Computed values

| crystal | space group | system | method | remark | result |
|---|---|---|---|---|---|
| SrMg3Si2 | C2/m | at 600 K | r2SCAN | metallic, and in good metals electrons carry most of the heat; the lattice part leaves out scattering by electrons, so may be too high | a-axis κ_ph within one 100 nm crystallite 1.1 W/mK; intragrain lattice thermal conductivity along b for a grain size of 100 nm 1.2 W/mK; grain-interior phonon thermal conductivity parallel to c at 100 nm grain size 0.96 W/mK |
| BaMgS2 | Pmmn | at 300 K | r2SCAN+rVV10 | - | κ_lat (a axis) 3.2 W/mK; LTC along the b-axis 5.1 W/mK; LTC along the c-axis 2.7 W/mK |
| selenium monosulfide | P1 | at 300 kelvin | r2SCAN+rVV10 | - | median phonon group velocity (heat-carrying modes, κ_max direction) 1.9 km/s; τ_median of heat carriers along the axis of largest κ 4.4 ps |
| GaAl2Te3 | C2/m | - | r2SCAN and r2SCAN+rVV10 | - | optical dielectric constant 7.47; ionic dielectric constant 1.75; refractive index 2.73; refractive index anisotropy (Δn) 0.343; optical reflectivity at photon energies below E_g 0.215; electronic polarisability 30.5 Å³ per formula unit |
| baddeleyite-type titania | P21/c | at 600 kelvin | r2SCAN | - | κ_L 5.0 W/mK; isotopically pure lattice thermal conductivity 5.0 W/mK; κ_ph with boundary scattering for 100 nm grains 4.6 W/mK; lattice thermal diffusivity α_L 1.3 mm²/s; constant-volume volumetric heat capacity ρc_v 3.90 MJ/(m³ K); heat-capacity-weighted anharmonic linewidth-to-frequency ratio in percent 4.2 |
| Ag2HgSiTeSe3 | Cm | conduction electrons | r2SCAN + spin-orbit coupling | The undoped crystal's own electrons and holes change the coefficient by 10 μV/K or more up to 10¹⁸ per cm³ at 600 K and up to 10¹⁹ at 900 K, and the second set's often at heavier doping and lower temperature too. Those values hang on the gap, and on giving electrons and holes the same relaxation time. r2SCAN usually makes a gap too narrow. HSE06 gives these bands a gap of 0.81 eV | S (600 K, doping 1e+18 cm⁻³) -215 μV K⁻¹; S (600 K, doping 1e+19 cm⁻³) -152 μV K⁻¹; S (600 K, doping 1e+20 cm⁻³) -93 μV K⁻¹ |
| Na2Cu2TeO6 | C2/m | - | r2SCAN and HSE06 | - | ε(0) 8.5 |
| PtGeS4 | C2/m | - | HSE06 | - | optical dielectric constant 8.72; refractive index 2.95; refractive index anisotropy (Δn) 0.872; optical reflectivity at photon energies below E_g 0.244; electronic polarisability 20.1 Å³ per formula unit |